First-principles data

Within r2SCAN, the P–Li complex (P_{N}–Li_{i}) in hexagonal GaN (defect charge of +1) (remark: such values missed their lab check) is found to have an initial-state N 1s core-level binding-energy shift relative to the perfect crystal, averaged over 2 atoms 2.4 Å from the defect center of 0.61 eV, an initial-state N 1s core-level binding-energy shift relative to the perfect crystal, averaged over 2 atoms 2.7 Å from the defect center of 0.53 eV, an initial-state N 1s core-level binding energy shift relative to the pristine crystal for an atom 3.2 Å from the defect center of 0.63 eV and an initial-state N 1s core-level binding energy shift relative to the pristine crystal for an atom 3.9 Å from the defect center of 0.28 eV.